DFT results

HSE06 hybrid DFT predicts that SnPb₆S₇ (R3̄) has a calculated minimum direct energy gap of 0.559 eV.

PBE+D3(BJ) gives VSe2 (P-3m1) (remark: doubtful) a magnetization M of 0.11 Bohr magnetons per atom.

HSE06@PBE predicts that ordered ZnS₀.₅Te₀.₅ (R3m) has a calculated minimum direct energy gap of 1.036 eV.

HSE06@PBE gives ordered WS₀.₅Se₁.₅ (C2/m) (shear strain of +4.5% between the [010] and [100] directions) a calculated minimum direct energy gap of 1.780 eV.

r2SCAN meta-GGA predicts that V₂TaK₃O₉ (P4/mmm) has a formation enthalpy of -2.53 eV per atom.

DFT (PBEsol) predicts that TiHfSiGeO₈ (Imm2) has a formation enthalpy of -2.77 eV per atom.

GW (G0W0 from PBE) predicts that LiSbTe₂ (R3̄m) has a calculated minimum direct energy gap of 1.118 eV.

DFT (PBEsol) gives ZnCdMg₂Se₄ (P4/mmm) (-2.25% equibiaxial strain in (110), other strain components zero) a strain-induced change in total energy of 11.31 meV atom⁻¹ and an average in-plane normal stress (+ tensile, − compressive) of -4.171 GPa.

PET-OMat-S (machine-learned potential) gives RuWTa₂ (P4/mmm) (uniaxially strained by -1.5% along [110]) (remark: without LO-TO splitting) a highest-frequency Γ mode without LO–TO splitting of 205 cm⁻¹.

DFT (PBE) predicts that ordered Ge₀.₇₅Si₀.₂₅O₂ (P2) has an average volume per atom of 9.1 A^3/atom.

DFT (PBEsol) predicts that Ti₂HfBa₃O₉ (Amm2) has an effective mass of electrons of 0.80 m_e.

PET-OMAD-S (machine-learned potential) gives BaCaTi2O6 (P4/mmm) (-0.5% uniaxial strain along [110]) a strain-induced change in total energy of 0.250 meV atom⁻¹ and a uniaxial stress (+ tensile, − compressive) of -1.369 GPa.

DFT (PBE) gives ScSi₃ (Pm3̄m) (constrained to the ScGa₃ lattice) an incompressibility of 56 GPa.

r2SCAN+SOC gives B2 AlIr (remark: doubtful) a density of states N(E) averaged over approximately E_F ± 0.2 eV of 0.225 states/eV per atom.

DFT (PBEsol) predicts that Sn₂Ni₃ (Pnma) (+1% biaxial strain parallel to (001)) has an average volume per atom of 14.8 A^3/atom.

DFT (PBE) gives ZrY₂O₅ (C2/c) a formation enthalpy of -3.57 eV per atom.

r2SCAN meta-GGA predicts that ordered Al₀.₄Sc₀.₆N (C2/m) has a calculated minimum direct energy gap of 1.937 eV.

PBE+D3(BJ) predicts that ice VIII (water) has a formation enthalpy of -1.04 eV per atom. Measurements on H2O (ice, P63/mmc) find a formation enthalpy of -292.05 kJ/mol (298 K).

DFT (PBEsol) predicts that B2 AgGd (Pm3̄m) has a crystal density of 9.349 g/cc, an average distance from each atom to its closest neighbor of 3.127 angstrom, a length of lattice vector a of 3.611 angstrom and an average distance from the Ag site to its 8 nearest neighbors of 3.127 angstrom. Measurements on it find a = 3.648 Å (CsCl type, X-ray diffraction).

PBE+D3 gives BiPb (Pm3̄m) (remark: doubtful) a total-energy difference E − E_Cmmm of 25.79 meV atom⁻¹.

r2SCAN meta-GGA predicts that Ni₃CoSi₈ (Pm3̄m) (-0.5% biaxial strain parallel to (001)) has an average volume per atom of 12.7 A^3/atom.

PW91 predicts that Al₆Cu₂Co (I4/mmm) (at 3 GPa) has a calculated bandgap of 0.00 eV.

mBJ gives TiSnSr₂O₆ (Pmm2) (remark: doubtful) a harmonic average of the effective mass of holes over crystal directions of 1.323 m_e.

HSE06@PBE gives SrLi₄Se₂Br₂ (P4/mmm) (uniaxially strained by -0.75% along [110]) a calculated bandgap of 3.72 eV.